Simulation summary

one additional O atom incorporated in an amorphous TiSi matrix, mean over cells, most stable site half filled in equilibrium with ideal triplet O2 gas by PBEsol on rescaled r2SCAN geometries (remark: not checked against measurements; a site's energy may be too low, if the glass itself settled; a most stable site has a host atom moved to another place, and a lower one may have been missed; a learned potential made the glass) → log10 of the gas pressure in bar (25 °C) -125.2, log10 of the gas pressure in bar (100 °C) -98.1, log10 of the gas pressure in bar (400 °C) -50.3
one additional O atom incorporated in an amorphous Ti₄₇N₃₃O₂₀ matrix, mean over cells, most stable site half filled in equilibrium with ideal triplet O2 gas by RPBE on rescaled r2SCAN geometries (remark: not checked against measurements; the glass itself settled at a site, which makes this unsure; a cell of the glass isn't fully settled; a most stable site has a host atom moved to another place, and a lower one may have been missed; a learned potential made the glass) → log10 of the gas pressure in bar (25 °C) -131.0, log10 of the gas pressure in bar (100 °C) -102.7, log10 of the gas pressure in bar (400 °C) -52.8